Computed values

Calculations on the reaction O-W(NtBu)2(NMe2)* + OH → O-W(NtBu)2(OH)* + NMe2 (ligand's substitution by a radical; following O-H* + W(NtBu)2(NMe2)2 → O-W(NtBu)2(NMe2)* + HNMe2; the grafted W is bonded to one O of the surface) on α-cristobalite SiO<sub>2</sub>(101) terminated by 4.9 non-geminal single silanol groups per nm² (slab model with a 1.63 nm² lateral cell) with HSE06-D3(BJ)//r2SCAN+rVV10 (remark: not checked against measurements; depends on whether the radical takes a hydrogen bond; the surface has already gained unpaired spins) yield an activation energy from the adsorbed state of 0.41 eV and an overall reaction barrier, maximum energy rise from any state to a subsequent state, including product desorption of 0.73 eV.